{"formula": "cubic Ge3N4", "sg": "I-43d, #220", "xc": "LDA", "volume [Å³/atom]": 10.9}
{"formula": "PtAs2", "sg": "Pa-3", "xc": "PBEsol", "shear modulus (Hill average) [GPa]": 92.21, "Young's modulus (Hill average) [GPa]": 231.2, "elastic constant C11 [GPa]": 326.3, "elastic constant C12 [GPa]": 71.82, "elastic constant C44 [GPa]": 74.17}
{"formula": "tetragonal GeBiGaSe4", "sg": "I-4m2, #119", "xc": "r2SCAN", "remark": "doubtful: it includes the strain energy of another functional's geometry", "formation energy [eV/atom]": -0.20}
{"formula": "NaLiNb2O6", "sg": "R3", "case": "+1.2% biaxial strain in the (0001) plane", "xc": "HSE06@PBE", "theoretical band gap [eV]": 5.01}